Task: estimate the PET-MAD-S 1.6 (machine-learned potential) result for Nb4CN2 (I-4m2).
Answer: enthalpy of formation -0.98 eV atom⁻¹

Task: estimate the vdW-DF-cx result for AlB6N4P3 (R3m) (remark: doubtful: it includes the strain energy of another functional's geometry).
Answer: enthalpy of formation -0.54 eV atom⁻¹

Task: estimate the HSE06 result for Sc6YN7 (I4/mmm).
Answer: enthalpy of formation -2.02 eV atom⁻¹

Task: estimate the PBEsol result for BiTe2 (C2/m).
Answer: enthalpy of formation -0.12 eV atom⁻¹

Q: What does LDA give for ZnAlBTe4 (I-4)?
A: The enthalpy of formation is -0.14 eV atom⁻¹.

Q: What does PBEsol give for ZnW2O4 (Fd-3m)?
A: The enthalpy of formation is -1.30 eV atom⁻¹.

Q: What does PET-OMat-S (machine-learned potential) give for Sc4AsP2Te (Cmmm)?
A: The enthalpy of formation is -1.36 eV atom⁻¹.

Q: What does WC give for CuHg7 (Fmmm) (remark: doubtful: it relaxed to a cell whose proportions differ from the given one's by over 8%)?
A: The enthalpy of formation is 0.00 eV atom⁻¹.

Task: estimate the MACE-MPA-0 (machine-learned potential) result for BiLa2Sb2 (Immm).
Answer: enthalpy of formation -0.94 eV atom⁻¹

Task: estimate the PET-MAD-S 1.6 (machine-learned potential) result for NbRu5Al4 (P4/mmm).
Answer: enthalpy of formation -0.68 eV atom⁻¹

Q: What does PET-OMat-S (machine-learned potential) give for AlGa2ScN4 (P-42m)?
A: The enthalpy of formation is -0.96 eV atom⁻¹.

Task: estimate the PET-OMAD-S+D3(BJ) (machine-learned potential) result for Ga2S2Se (I41md).
Answer: enthalpy of formation -0.67 eV atom⁻¹